Q: What does PET-MAD-S 1.6 (machine-learned potential) give for AlN in Fm-3m (-2% uniaxial strain along [110])?
A: The elastic strain energy is 5.372 meV atom⁻¹ and the uniaxial stress (+ tensile, − compressive) is -10.64 GPa.

Task: estimate the SevenNet-l3i5 (machine-learned potential) result for ordered Cd0.2Zn0.8O in Immm (uniaxial [010] strain of +4.5%).
Answer: elastic strain energy 6.574 meV atom⁻¹ and uniaxial stress (+ tensile, − compressive) 4.030 GPa

Task: estimate the EAM (force field) result for CoNi2Pd in P4/mmm (+2% biaxial strain in the (001) plane).
Answer: elastic strain energy 3.344 meV atom⁻¹ and mean biaxial stress (tension positive) 2.038 GPa

Task: estimate the r2SCAN meta-GGA result for ordered In0.25Al0.75As0.125P0.125Sb0.75 in Cm (-4.5% (001) biaxial strain, out-of-plane dimension fixed) (remark: doubtful: two programs disagree under PBEsol).
Answer: elastic strain energy 55.56 meV atom⁻¹

Q: What does PET-MAD-S 1.6 (machine-learned potential) give for TaTiRu2 in Pmma (+0.5% biaxial strain in the (010) plane)?
A: The elastic strain energy is 0.741 meV atom⁻¹ and the mean biaxial stress (tension positive) is 1.524 GPa.

Task: estimate the CHGNet 0.3.0 (machine-learned potential) result for Fe3MnNi12 in P4/mmm (uniaxial [110] strain of +1%).
Answer: elastic strain energy 0.372 meV atom⁻¹ and uniaxial stress (+ tensile, − compressive) 1.033 GPa

Q: What does MACE-MPA-0 (machine-learned potential) give for scheelite-type LuVO4 in I41/a (-3.6% biaxial strain in the (110) plane, other dimensions held)?
A: The elastic strain energy is 31.29 meV atom⁻¹ and the mean biaxial stress (tension positive) is -12.56 GPa.

Task: estimate the PET-OMat-S (machine-learned potential) result for calcite-type BInO3 (uniaxial [1-100] strain of +1%).
Answer: elastic strain energy 0.731 meV atom⁻¹ and uniaxial stress (+ tensile, − compressive) 2.141 GPa

Q: What does MACE-MPA-0 (machine-learned potential) give for beta-CuCNS in R3m (-0.8% uniaxial strain along [11-20])?
A: The elastic strain energy is 0.091 meV atom⁻¹ and the uniaxial stress (+ tensile, − compressive) is -0.214 GPa.

Q: What does r2SCAN+SOC give for Sb2SnZn in I-42d (uniaxial strain ∥ [100]: +3%, transverse dimensions constant)?
A: The elastic strain energy is 6.076 meV atom⁻¹ and the uniaxial stress (+ tensile, − compressive) is 2.033 GPa.

Task: estimate the r2SCAN meta-GGA result for ordered Ge0.875Si0.125 in P-4m2 (uniaxial [100] strain of +1%).
Answer: elastic strain energy 0.863 meV atom⁻¹ and uniaxial stress (+ tensile, − compressive) 1.493 GPa

Task: estimate the rVV10 result for C6H9N3S2 in P21 (+1.2% biaxial strain in the (001) plane).
Answer: elastic strain energy 0.211 meV atom⁻¹ and mean biaxial stress (tension positive) 0.208 GPa

Task: estimate the DFT (PBEsol) result for CdLi2SiTe4 in I-42m (uniaxial strain ∥ [001]: -2.25%, transverse dimensions constant).
Answer: elastic strain energy 1.713 meV atom⁻¹ and uniaxial stress (+ tensile, − compressive) -0.822 GPa

Task: estimate the DFT-LDA result for AgAuPt6 in P4/mmm (+3% (001) biaxial strain) (remark: doubtful).
Answer: elastic strain energy 16.34 meV atom⁻¹

Task: estimate the PET-MAD-S 1.6 (machine-learned potential) result for Lu6In2O in Fm-3m (+2% biaxial strain in the (001) plane, other dimensions held).
Answer: elastic strain energy 8.200 meV atom⁻¹ and mean biaxial stress (tension positive) 2.713 GPa

Q: What does rev-vdW-DF2 give for O4PtSn in Cmmm (-1.5% (100) biaxial strain)?
A: The elastic strain energy is 9.769 meV atom⁻¹ and the mean biaxial stress (tension positive) is -8.750 GPa.